Simulation summary

Me-amd loss from adsorbed Al(Me-amd)(CH3), giving Al(CH3)* + Me-amd*, on Al/Sc-terminated Al3Sc(111), Me-amd: N,N'-dimethylacetamidinate by optB88-vdW//rev-vdW-DF2 (remark: the same calculation in rev-vdW-DF2 missed its lab check; DFT didn't follow the whole path) → forward barrier Ea,fwd, referenced to the adsorbed reactant 0.37 eV
pyrite-type SiP2 in Pa-3, cubic by rev-vdW-DF2 → nearest-neighbor P-P distance 2.173 Å, shortest phosphorus-silicon distance 2.413 Å
ZrO2 in Pca21, orthorhombic, molybdenum replacing zirconium (Mo(Zr)) by DD-RSH-CAM (remark: less sure for a partly filled d or f shell; the carriers may be the host's own; a charge may not be stable) → (4-/2-) thermodynamic transition level above the valence band edge 5.96 eV, (4-/2-) thermodynamic transition level below the conduction band edge 0.51 eV
interstitial Co in amorphous Al2O3, most stable site in each amorphous cell, cell-averaged by r²SCAN (remark: not checked against measurements; a learned potential made the glass; an electronic state is unsure; inside a band) → (2+/3+) thermodynamic transition level above the valence band edge -0.13 eV
the gas-phase reaction InF3 + H2S → InF2(SH) + HF by ωB97M-V//PBE0-D3(BJ) (remark: not checked against measurements) → reaction enthalpy ΔHr at T = 298 K -47.6 kJ mol⁻¹, ΔG (298 K, 1 bar) -48 kJ mol⁻¹, ΔG (500 K, 1 bar) -49 kJ mol⁻¹, ΔG (700 K, 1 bar) -50 kJ mol⁻¹
interstitial Mo in amorphous Nb2O5, net charge +2, mean of per-cell minimum-energy sites by r²SCAN (remark: this method missed its lab check; a learned potential made the glass) → minimum interatomic distance to Mo 1.97 Å
W in place of one Si atom 3.0 Å below the Co/Si-terminated CoSi(100) surface by RPBE on rescaled rev-vdW-DF2 geometries (remark: the same calculation in rev-vdW-DF2 missed its lab check on pure metals; the clean slab may be magnetic) → ΔE_sub (W from W(s), Si to Si(s)) 2.04 eV
the gas-phase reaction PH2(NEt2) → PH3 + EtN=CHMe by r2SCAN-D4//PBE0-D3(BJ) (remark: not checked against measurements) → reaction enthalpy ΔHr at T = 298 K 51.7 kJ mol⁻¹